DFT results

Q: What does transition-state theory on HSE06-D3(BJ)//r2SCAN+rVV10 give for the reaction O-Hf(NEtMe)3* + HCOOH → O-Hf(NEtMe)2(O2CH)* + HNEtMe (co-reactant's ligand exchange; following O-H* + Hf(NEtMe)4 → O-Hf(NEtMe)3* + HNEtMe; the grafted Hf is bonded to one O and one OH of the surface) on α-cristobalite SiO2(101) terminated by 4.9 non-geminal single silanol groups per nm² (cell cross-section 1.63 nm² parallel to the surface) (remark: r2SCAN+rVV10 missed its lab check on barriers; a higher saddle may lie on the way; a lower path may exist; the saddle may be that of another motion)?
A: The decadic logarithm of the rate per available site in 1/s, from the gas phase over the barrier, at 1 Torr and 100 °C is 1.9, the decadic logarithm of the rate per available site in 1/s, from the gas phase over the barrier, at 1 Torr and 200 °C is 1.6, the decadic logarithm of the rate per available site in 1/s, from the gas phase over the barrier, at 1 Torr and 300 °C is 1.4, the decadic logarithm of the rate per available site in 1/s, from the gas phase over the barrier, at 1 Torr and 400 °C is 1.3, the log10(k/s⁻¹) from the adsorbed state at 100 °C is 5.4 and the log10(k/s⁻¹) from the adsorbed state at 200 °C is 6.9.

Task: estimate the transition-state theory on ωB97M-V//r2SCAN+rVV10 result for the reaction GeH4(g) + Cl* → H* + GeH3Cl(g) (exchange with a surface group; the two bonds swap partners) at a surface Si atom on Cl-covered Si(001)-2×1 (2.36 nm² cell) (remark: not checked against measurements).
Answer: decadic logarithm of the rate per available site in 1/s, from the gas phase over the barrier, at 1 Torr and 400 °C -8.9, decadic logarithm of the rate per available site in 1/s, from the gas phase over the barrier, at 1 Torr and 600 °C -6.1, decadic logarithm of the rate per available site in 1/s, from the gas phase over the barrier, at 1 Torr and 800 °C -4.3 and decadic logarithm of the rate per available site in 1/s, from the gas phase over the barrier, at 1 Torr and 1000 °C -3.0